TiRu3O8 (space group P2/m), neutral Ru vacancy (site 1 of 2), 48-atom cell, from the pure elements by HSE06 (remark: doubtful: it includes the strain energy of another functional's geometry) => formation energy 4.91 eV
tetragonal Nb4O5 (space group P42/nmc), N_O (site 1 of 2), sublattice concentration 1/20 by r2SCAN => density of states within about 0.4 eV of the Fermi level 0.327 states/eV per atom